First-principles data

Formula; System; Functional; Average In–O(carboxyl) bond length [Å]; Average In–N(amine) bond length [Å]; Average In–O distance to the coordinated water molecules [Å]; Hydrogen-bond number NHB (donor: solute, acceptor: outer waters); Hydrogen-bond number NHB (donor: outer waters, acceptor: solute)
[In(C10H13N2O8)(H2O)] (solvent: water); "capped trigonal prismatic, singlet, ligand bound by 2 amine N and 4 carboxyl O, protonated at carboxyl O; ligand, in any protonation state: ethylenediaminetetraacetate"; B3LYP-D4/C-PCM with 12 explicit outer waters; 2.233; 2.402; 2.204; 3; 5